Calculated properties

Task: estimate the r²SCAN result for NbWTiC3 (Cm, no. 8).
Answer: mean distance from the Ti site to its 6 nearest neighbours 2.260 Å

Q: What does r2SCAN+D3(BJ) give for HfTiS3Se (Cm, no. 8)?
A: The mean distance from the Ti site to its 6 nearest neighbours is 2.502 Å.

Task: estimate the r²SCAN result for Cs2TiCl4Br2 (C2/m, no. 12).
Answer: mean distance from the Ti site to its 6 nearest neighbours 2.411 Å

Q: What does r²SCAN give for Ti3CN2 (Cm, no. 8)?
A: The mean distance from the Ti site to its 6 nearest neighbours is 2.164 Å.